crystal; space group; theory; result
Ti12GeW2O32; Fmmm; r2SCAN+rVV10; enthalpy of formation -3.08 eV atom⁻¹
Co2AlTe; I4/mmm; DFT (r2SCAN); "shear modulus 31 GPa; E-modulus 77 GPa"
BaZrSe3; Pnma; the study of doping limits (r2SCAN+rVV10, against HSE06's band edges); "p-type doping limit relative to the valence band maximum -0.57 eV; n-type doping limit (E_CBM − EF) -0.87 eV"
Ag7MnGaSn3Te4Se8; P1; r2SCAN+rVV10; atomic volume 28.4 Å³/atom